{"compound": "Sc3Zn9Al2", "space_group": "Immm", "method": "r2SCAN", "plasma frequency [eV]": 4.18, "rms Fermi velocity [×10⁵ m/s]": 5.50, "resistivity times mean free path [×10⁻¹⁶ Ω m²]": 16.4, "lowest plasma frequency [eV]": 3.76, "highest plasma frequency [eV]": 4.78, "resistivity times mean free path along best axis [×10⁻¹⁶ Ω m²]": 13.0}
{"compound": "ErPSe4", "space_group": "No. 2", "method": "r²SCAN+rVV10", "mean electron mass [m_e]": 0.73}
{"compound": "Cs5P2I", "space_group": "No. 140", "method": "r²SCAN+rVV10", "electrons per atom (filled shells, Cs 5p)": 5.9, "band centre from the valence band top (filled shells, Cs 5p) [eV]": -10.49, "electrons per atom (filled shells, P 3p)": 4.4, "band centre from the valence band top (filled shells, P 3p) [eV]": -1.54, "electrons per atom (filled shells, I 5p)": 5.7, "band centre from the valence band top (filled shells, I 5p) [eV]": -4.78}
{"compound": "Sr2Rh5Cu5", "space_group": "No. 47", "method": "r2SCAN", "states at the Fermi level per eV per atom of its element (Sr 4d)": 0.13, "states at the Fermi level per eV per atom of its element (Rh 4d)": 0.97, "states at the Fermi level per eV per atom of its element (Cu 3d)": 0.19}
{"compound": "PdAuGa2", "space_group": "No. 12", "method": "r2SCAN", "absorption of a small sphere in water (400 to 700 nm) [μm²/μm³]": 18, "absorption of a small sphere in water (700 to 1350 nm) [μm²/μm³]": 5.4}
{"compound": "Sr2HoCu2GaO7", "space_group": "No. 46", "method": "r2SCAN", "nearest neighbours (Ga–O) [Å]": 1.83, "nearest neighbours (Cu–O) [Å]": 1.91, "nearest neighbours (Ho–O) [Å]": 2.34, "nearest neighbours (Sr–O) [Å]": 2.45}
{"compound": "C15 NaPt2", "method": "r2SCAN", "states at the Fermi level per eV per atom of its element (Pt 5d)": 0.44}
{"compound": "Mn5Cr(PO4)6", "space_group": "No. 1", "method": "r²SCAN+U", "energy above hull [meV/atom]": 48, "density [g/cm³]": 3.47}
{"compound": "Rb2PdWS4", "space_group": "No. 70", "method": "r²SCAN+rVV10 shifted to the HSE06 gap", "calculated onset above band gap [eV]": 0.34, "onset of direct absorption at 10 per μm [eV]": 2.07, "direct absorption at 589 nm [per μm]": 13, "efficiency of an ideal solar cell 0.5 μm thick by direct absorption [%]": 18.1}
{"compound": "Ge4P3", "space_group": "R-3m", "method": "r²SCAN+rVV10", "plasma frequency [eV]": 5.48, "rms Fermi velocity [×10⁵ m/s]": 9.21, "resistivity times mean free path [×10⁻¹⁶ Ω m²]": 16.2, "lowest plasma frequency [eV]": 3.94, "highest plasma frequency [eV]": 6.10, "resistivity times mean free path along best axis [×10⁻¹⁶ Ω m²]": 13.6}
{"compound": "TlNp2F8", "space_group": "No. 12", "method": "r²SCAN+U", "volume [Å³/atom]": 15.9}
{"compound": "γ′-Cu3Al", "method": "r2SCAN", "permittivity at 633 nm (ε1)": -14, "permittivity at 633 nm (ε2)": 5.4}
{"compound": "SrBiRuO6", "space_group": "No. 163", "method": "HSE06", "calculated band gap [eV]": 2.07}
{"compound": "IrBr3", "space_group": "C2/m", "method": "r²SCAN+rVV10 shifted to the HSE06 gap", "refractive index at long wavelengths": 2.37, "electronic permittivity": 5.61, "refractive index at 589 nm": 2.52, "birefringence at long wavelengths": 0.178, "birefringence at 589 nm": 0.222, "Abbe number": 9.8}
{"compound": "Ca6Au5Bi", "space_group": "No. 65", "method": "r2SCAN", "calculated band gap with spin-orbit coupling [eV]": 0.00}
{"compound": "Zn3Fe2(SeO3)6", "space_group": "No. 14", "method": "r²SCAN+U", "electrons per atom (filled shells, O 2p)": 5.0, "band centre from the valence band top (filled shells, O 2p) [eV]": -2.94}
{"compound": "Ag2In3Sn4", "space_group": "C2/m", "method": "r2SCAN", "unscreened plasma energy of free electrons [eV]": 6.40, "least unscreened plasma energy over polarisations [eV]": 5.74, "lowest plasmon [eV]": 12.05, "plasmonic quality −ε1/ε2 at 633 nm": 1.2, "sunlight absorbed by an opaque piece [%]": 18, "daylight through a 10 nm film [%]": 16}
{"compound": "Sr3InAlSi2", "space_group": "No. 44", "method": "r2SCAN", "interband ε2 (0.5 eV)": 6.0, "interband ε2 (0.75 eV)": 7.3, "interband ε2 (1 eV)": 11, "interband ε2 (1.25 eV)": 9.3, "interband ε2 (1.5 eV)": 8.2, "interband ε2 (2 eV)": 12}
{"compound": "InTi4N3", "space_group": "No. 194", "method": "r2SCAN", "interband ε2 (3 eV)": 9.4, "interband ε2 (5 eV)": 9.8}
{"compound": "C11H21O2P", "space_group": "No. 2", "method": "r²SCAN+rVV10", "mean electron mass [m_e]": 21.00}
{"compound": "ZnTe5", "space_group": "No. 65", "method": "r²SCAN+rVV10", "absorption of a small sphere in water (400 to 700 nm) [μm²/μm³]": 19, "absorption of a small sphere in water (700 to 1350 nm) [μm²/μm³]": 2.2}
{"compound": "Pt12AgZn3", "space_group": "No. 123", "method": "r2SCAN", "absorption of a small sphere in water (400 to 700 nm) [μm²/μm³]": 15, "absorption of a small sphere in water (700 to 1350 nm) [μm²/μm³]": 3.0}
{"compound": "K3Ti2TaO8", "space_group": "P-3m1", "method": "HSE06", "calculated band gap [eV]": 4.57}
{"compound": "Mg3Rh4B2", "space_group": "No. 10", "method": "r2SCAN", "reflectance (450 nm) [%]": 49, "reflectance (550 nm) [%]": 55, "reflectance (633 nm) [%]": 54, "reflectance (650 nm) [%]": 54}